HSE06 on r2SCAN geometries gives an O atom (bonded to 2 In and 2 Zn at 1.99 to 2.12 Å) in amorphous InGaZnO4 (cooled at 270 K/ps) (defect-free, quenched sample 6) (remark: such values missed their lab check; a learned potential made the glass; the sign means little, as η is near 1) a quadrupole coupling C_Q of ¹⁷O of -2.76 MHz.